Calculated properties

We ran DFT-r2SCAN on the Li-Zr pair (Liᵢ–Zr_Hf) in baddeleyite-type hafnium oxide (charge state +1) and found that its Bader charge of O (one atom 3.9 Å from the defect's centre) is -1.35 e, its Bader charge of O (one atom 4.0 Å from the defect's centre) is -1.29 e, its Bader charge of O (one atom 4.8 Å from the defect's centre) is -1.35 e and its Bader charge of O (one atom 5.1 Å from the defect's centre) is -1.34 e.

When As on O's site in wurtzite ZnO (P63mc) (net spin 0 μB at charge +3 and 1 μB at charge +2) is calculated with HISS (remark: it has rearranged away from the named sites; the same atoms are lower as another defect; a lower electronic state was found; one charge is never the lowest (negative U); such values missed their lab check), the relaxation energy (charge +3, from the geometry of charge +2) is 2.08 eV.